Ga2Al2BAs5 (R3m), biaxially strained by +1.5% in the (10-10) plane, cell otherwise fixed
functional: r2SCAN meta-GGA
strain energy: 5.714 meV atom⁻¹
direction-averaged in-plane stress σ_ip (positive for tension): 2.800 GPa

ordered Sc0.25Al0.75N (P3m1), -2% biaxial strain parallel to (0001)
functional: SevenNet-l3i5 (machine-learned potential)
strain energy: 10.32 meV atom⁻¹
direction-averaged in-plane stress σ_ip (positive for tension): -7.328 GPa

ordered MgS0.4Te0.6 (I-4m2), strained +1.8% in shear between [110] and [001]
functional: DFT-LDA
strain energy: 0.516 meV atom⁻¹
σ_shear: 0.327 GPa

rutile SnO2 (P42/mnm), -0.8% uniaxial strain along [110]
functional: DFT (PBEsol)
strain energy: 0.816 meV atom⁻¹
σ_uniaxial (tensile > 0): -2.694 GPa

Ag4Cl3Br (I-42m), +1.5% uniaxial strain along [001]
functional: r2SCAN+D3(BJ)-ATM
strain energy: -0.002 meV atom⁻¹
σ_uniaxial (tensile > 0): 0.000 GPa

BeHg2Zn2Se5 (I-4m2), -1.2% uniaxial deformation along [100]
functional: r2SCAN meta-GGA
strain energy: 0.736 meV atom⁻¹
σ_uniaxial (tensile > 0): -0.825 GPa

ordered InP0.4As0.4Sb0.2 (Cm), -0.8% uniaxial deformation along [100]
functional: PET-OMAD-S (machine-learned potential)
strain energy: 0.414 meV atom⁻¹
σ_uniaxial (tensile > 0): -0.619 GPa

β-HfMo2O8 (C2/c), under uniaxial strain of +3% in the [100] direction, other dimensions fixed
functional: PET-OMat-S (machine-learned potential)
strain energy: 6.018 meV atom⁻¹
σ_uniaxial (tensile > 0): 4.687 GPa

cubic pyrochlore Ca2Ta2O7, -1.5% uniaxial deformation along [111]
functional: r2SCAN+SOC
strain energy: 2.625 meV atom⁻¹
σ_uniaxial (tensile > 0): -4.345 GPa

ordered BaSe0.25S0.5Te0.25 (Pmmm), +1.5% uniaxial deformation along [001]
functional: DFT (PBEsol)
strain energy: 1.175 meV atom⁻¹
σ_uniaxial (tensile > 0): 0.716 GPa

Ta2O5 (Cmmm), +3.6% biaxial strain in the (100) plane, other dimensions held
functional: r2SCAN meta-GGA
strain energy: 61.79 meV atom⁻¹
direction-averaged in-plane stress σ_ip (positive for tension): 18.23 GPa

In3AlP3Sb (R3m), +3.38% shear strain between [0001] and [11-20]
functional: BEEF-vdW
strain energy: 2.408 meV atom⁻¹
σ_shear: 0.825 GPa

Mg3N2 (P63/mmc), +3% biaxial strain in the (0001) plane, other dimensions held
functional: SCAN+rVV10
strain energy: 20.49 meV atom⁻¹
direction-averaged in-plane stress σ_ip (positive for tension): 8.418 GPa

WO3 (P-421m), -1.5% biaxial strain in the (001) plane
functional: SCAN+rVV10
strain energy: 5.777 meV atom⁻¹
direction-averaged in-plane stress σ_ip (positive for tension): -3.768 GPa

hexagonal LiO (P63/mmc), -1% biaxial strain in the (11-20) plane
functional: PET-OMat-S+D3(BJ) (machine-learned potential)
strain energy: 1.021 meV atom⁻¹
direction-averaged in-plane stress σ_ip (positive for tension): -2.128 GPa

RaAlInTe4 (I222), +1.2% uniaxial deformation along [100]
functional: r2SCAN meta-GGA
strain energy: 0.819 meV atom⁻¹
σ_uniaxial (tensile > 0): 0.566 GPa

CoNiGeSi3 (R3m), under uniaxial strain of +1.6% in the [0001] direction, other dimensions fixed
functional: SevenNet-l3i5 (machine-learned potential)
strain energy: 2.057 meV atom⁻¹
σ_uniaxial (tensile > 0): 2.953 GPa

Hf3ZrTi2Au3Cu3 (Cmm2), +2.4% uniaxial strain along [001]
functional: CHGNet 0.3.0 (machine-learned potential)
strain energy: 1.375 meV atom⁻¹
σ_uniaxial (tensile > 0): 0.940 GPa

La4Se3O4 (Amm2), -1.6% biaxial strain parallel to (010)
functional: r2SCAN meta-GGA
strain energy: 5.029 meV atom⁻¹
direction-averaged in-plane stress σ_ip (positive for tension): -2.429 GPa

Ag3SO4F (P-43m), -2% uniaxial strain along [110]
functional: TM
strain energy: 0.434 meV atom⁻¹
σ_uniaxial (tensile > 0): -0.505 GPa

WC-type ZrS, -1% biaxial strain parallel to (10-10)
functional: HSE06 hybrid DFT
strain energy: 3.228 meV atom⁻¹
direction-averaged in-plane stress σ_ip (positive for tension): -2.985 GPa

hexagonal MoTe2, +1% uniaxial deformation along [11-20]
functional: rev-vdW-DF2
strain energy: 0.833 meV atom⁻¹
σ_uniaxial (tensile > 0): 1.078 GPa

MgLu2GeO6 (R3), -1.2% biaxial strain parallel to (0001)
functional: r2SCAN+SOC
strain energy: 4.064 meV atom⁻¹
direction-averaged in-plane stress σ_ip (positive for tension): -4.952 GPa

ordered Ga0.4Al0.6P0.2Sb0.8 (R3m), strained +4.5% in shear between [0001] and [11-20]
functional: MACE-MPA-0 (machine-learned potential)
strain energy: 4.104 meV atom⁻¹
σ_shear: 1.052 GPa

ordered Ga0.2Al0.8As0.2Sb0.8 (R3m), +1.5% biaxial strain parallel to (0001)
functional: PET-MAD-S 1.6 (machine-learned potential)
strain energy: 4.293 meV atom⁻¹
direction-averaged in-plane stress σ_ip (positive for tension): 1.598 GPa

CdInGaSe2Te2 (C2), +2.4% uniaxial strain along [001]
functional: r2SCAN meta-GGA
strain energy: 1.623 meV atom⁻¹
σ_uniaxial (tensile > 0): 0.701 GPa

Ga2AlTe3 (C2/m), -2.4% uniaxial deformation along [010]
functional: PET-OMat-S+D3(BJ) (machine-learned potential)
strain energy: 3.608 meV atom⁻¹
σ_uniaxial (tensile > 0): -1.627 GPa

wurtzite ZnSe (P63mc), strained +5.4% in shear between [11-20] and [1-100]
functional: TPSS
strain energy: 5.364 meV atom⁻¹
σ_shear: 1.363 GPa

GaO (Imm2), -0.5% uniaxial strain along [010]
functional: r2SCAN meta-GGA
strain energy: 0.116 meV atom⁻¹
σ_uniaxial (tensile > 0): -0.497 GPa

Pt2Cu5Ni (I4/mmm), +2% biaxial strain parallel to (100)
functional: r2SCAN meta-GGA
strain energy: 9.367 meV atom⁻¹
direction-averaged in-plane stress σ_ip (positive for tension): 5.994 GPa

NaDyS2 (R-3m), +1% biaxial strain parallel to (11-20)
functional: MACE-MPA-0 (machine-learned potential)
strain energy: 1.252 meV atom⁻¹
direction-averaged in-plane stress σ_ip (positive for tension): 0.855 GPa

In4AlGaN6 (Pm), under uniaxial strain of +2% in the [100] direction, other dimensions fixed
functional: r2SCAN meta-GGA
strain energy: 4.668 meV atom⁻¹
σ_uniaxial (tensile > 0): 5.326 GPa